Calculated properties

## ZrMgLi2O4 (I-4m2), (100)-oriented surface, 10.5 Å film
rigid-ion Morse (force field) results
surface formation energy: 1.35 J/m²

## BiK2SbTe4 (C2/m), (010)-oriented surface, 8.9 Å film
PBEsol results
surface formation energy: 0.29 J/m²